First-principles data

DFT (r2SCAN) gives Nb6FeRu5 (#12) a states at the Fermi level per eV per atom of its element (Nb 4d) of 1.07, a states at the Fermi level per eV per atom of its element (Fe 3d) of 0.34 and a states at the Fermi level per eV per atom of its element (Ru 4d) of 0.70.

DFT (r2SCAN) gives BaAu4In2 (#140) a states at the Fermi level per eV per atom of its element (Ba 5d) of 0.64, a states at the Fermi level per eV per atom of its element (Au 5d) of 0.10, a states at the Fermi level per eV per atom of its element (In 5s) of 0.084 and a states at the Fermi level per eV per atom of its element (In 5p) of 0.62.

DFT (r2SCAN) gives Ta2Ru5Rh (#55) a states at the Fermi level per eV per atom of its element (Ta 5d) of 0.51, a states at the Fermi level per eV per atom of its element (Ru 4d) of 1.08 and a states at the Fermi level per eV per atom of its element (Rh 4d) of 0.62.

DFT (r2SCAN) predicts that La4CuN2 (#63) has a states at the Fermi level per eV per atom of its element (La 5d) of 0.77, a states at the Fermi level per eV per atom of its element (La 4f) of 0.071, a states at the Fermi level per eV per atom of its element (Cu 3d) of 0.070 and a states at the Fermi level per eV per atom of its element (N 2p) of 0.10.